{"compound": "zinc blende ZnO with Li on 16.7% of the cation sites and Sc on 16.7% of the cation sites", "system": "stress-free, one quasi-random Zn32Li8Sc8O48 cell", "method": "DFT (LDA)", "remark": "not checked against measurements", "a-axis lattice parameter [Å]": 4.504}
{"compound": "monoclinic hafnia", "space_group": "No. 14", "system": "Sn–S complex (Sn_Hf–S_O), charge -1, spin 1/2, on the O site with 3 Hf at a mean 2.08 Å, about C1 symmetry, nucleus: Sn with 4 O at 2.04 to 2.27 Å and 1 S at 2.38 Å, part of the defect and with the most spin", "method": "DD-PBE0 on HSE06 geometries", "remark": "this charge is never the stable one", "site spin magnetisation (Voronoi-cell integration) [electrons]": 0.350}